DFT results

- surface reaction SiH₃Cl* → SiH₂Cl* + H* on silicon-terminated CoSi₂(111) precovered with 3.4 acac/nm², 1.49 nm² cell, acac: acetylacetonate: harmonic transition-state theory on RPBE//rev-vdW-DF2 (remark: the layer has a lower arrangement that the search missed; a lower path, on which other bonds change too, may exist; a lower path may have been missed; DFT didn't follow the whole path; the reactant is unbound in this method, so this means little) 200 °C forward rate constant, log10(k/s⁻¹) -9.6, 300 °C forward rate constant, log10(k/s⁻¹) -6.0, 400 °C forward rate constant, log10(k/s⁻¹) -3.5
- bare ruthenium (0001) substrate, band of the antisymmetric Ru-O stretch of O bonded to C and three Ru (mixed with the skeletal bend at Ru bonded to O and 9 Ru; 2 modes per cell) at the reacting site before the step OMe* → O* + CH3* (earlier: OMe is adsorbed alone), lateral cell size 1.0 nm²: PBEsol (remark: such values missed their lab check in r2SCAN+rVV10) intensity-weighted band center in the harmonic approximation 330 1/cm
- surface reaction Si₂H₆* → SiH₃SiH₂* + H* on silicon-terminated tetragonal MoSi₂(112) precovered with 4.0 PF₃/nm², simulation cell of 1.24 nm² in the surface plane: RPBE//rev-vdW-DF2 (remark: the layer has a lower arrangement that the search missed; the surface itself rearranges; counts from the reactant's rearranged layer; the top may be too high, as its layer is in a higher form than the reactant's; the search may have missed a lower arrangement of the layer) apparent activation barrier, referenced to the gas-phase reactant 0.90 eV
- InAlP₂ (No. 115), boron incorporated on the aluminum sublattice (B_Al), optimal growth conditions for doping, B at -0.26 eV and Al at -0.79 eV on a chemical-potential scale where the pure elements are 0: r²SCAN with HSE06 band edges (remark: not checked against measurements) energy of formation for net charge +2 with the electron chemical potential at the VBM 2.31 eV, energy of formation for net charge 0 with the electron chemical potential at the VBM 1.75 eV, formation energy ΔE_f with the Fermi level at the center of the bandgap 1.75 eV
- a shorted capacitor of polar (Pca21) Hf0.5Zr0.5O2 (001) between Ti-ended TiN(111) electrodes, 8 cation planes thick, ordered alloy, rock-salt TiN strained to fit the film, abrupt single-domain model, polarization counted from cubic fluorite, with Ta in place of the metal of the electrode's first plane at its top interface, polarized away from the top interface: r²SCAN+rVV10 (remark: not checked against measurements; the film became distorted at an interface; the reference film became distorted at an interface) change in the top-interface n-type Schottky barrier height relative to the unmodified interface 0.05 eV
- NH₃ on CO-precovered Mo(321) (9.0 CO/nm²), simulation cell of 1.11 nm² in the surface plane: rev-vdW-DF2 (remark: the layer has a lower arrangement that the search missed; the search may have missed a lower arrangement of the layer) minimum adsorbate–surface N–Mo distance 2.27 Å, d(N–H) in the adsorbate 1.03 Å
- hydroxylated cubic bixbyite Y₂O₃(111) (3.1 bridging OH/nm²), surface O atom (bonded to H and 3 Y; donating an H bond to O; 0.6 Å below the adsorbate-free surface's top heavy atom) beside reacted EtOH (split into C2H5O (on Y) and H (on O)), adsorbed at a surface density of 0.52 × 10¹⁴ per cm²: HSE06 ΔSCF on r²SCAN+rVV10 geometries (remark: its lab check passed, but had no case like this; other products may be lower) O 1s binding energy (referenced to the vacuum level of the adsorbate-free surface, calibrated to one measured line) 535.21 eV, O 1s core-level shift with respect to the substrate line 2.40 eV
- amorphous Ga2O3, Ga atom (neighbours O at 1.86, 1.99, 2.02 and 2.03 Å; nearest metal Ga at 2.92 Å; 1.67 Å from the defect) with the most spin in its sphere at an O vacancy holding one H (charge 0; as H on metal; the missing O was bonded to 3 Ga; nearest metals Ga at 1.5 Å, Ga at 1.7 Å, Ga at 2.7 Å, Ga at 2.8 Å and Ga at 3.4 Å): r2SCAN (remark: not checked against measurements; a learned potential made the glass; this method's Ga and In couplings were 30 to 70% too small in two measured radicals; the isotropic part lacks core polarization; this form is never the stable one in HSE06) a_iso for ⁶⁹Ga 2475 MHz, ⁶⁹Ga hyperfine tensor eigenvalue closest to zero 2408 MHz, principal ⁶⁹Ga hyperfine coupling constant of intermediate magnitude 2409 MHz, ⁶⁹Ga hyperfine coupling A_zz (largest-magnitude principal value) 2608 MHz